| compound | symmetry | system | theory | remark | result |
|---|---|---|---|---|---|
| NbTe4 (110) [P4/mcc] grown on RuO2 (100) [P4_2/mnm] | - | - | r²SCAN+rVV10 | - | work of separation 0.401 J/m²; shortest distance across 2.08 Å; contact potential -1.80 eV |
| C (110) [Fd-3m] grown on Cu2GeS3 (010) [Cc] | - | - | r²SCAN+rVV10 | - | shortest distance across 1.83 Å |
| NaN3 (01-12) [R-3m] grown on Ba2ZnSb2 (110) [Ibam] | - | - | r²SCAN+rVV10 | - | work of separation 0.274 J/m²; shortest distance across 2.95 Å; interface dipole -0.254 eV |
| SnGe3 | P-4m2, No. 115 | - | r²SCAN | - | bulk modulus 61 GPa |
| Ba3In2O6 (001) [I4/mmm] grown on GaAs (110) [F-43m], lattice match 2 | - | - | r²SCAN+rVV10 | - | work of separation 0.467 J/m²; shortest distance across 1.93 Å; interface dipole -1.81 eV |
| Y5Pb3 | P63/mcm | (10-12) surface | r²SCAN | - | surface energy 0.98 J/m2 |
| P-4m2 AlInAs2(100) [zincblende (110)] on P21/c HfO2(111) | - | - | r²SCAN+rVV10 with HSE06 band edges | - | valence offset (film less substrate) 3.74 eV; conduction offset (film less substrate) -0.531 eV |
| TbZn (100) [Pm-3m] grown on Cu2CdSnS4 (001) [I-42m] | - | - | r²SCAN+rVV10 | this method failed a lab check: work of separation | work of separation 3.46 J/m² |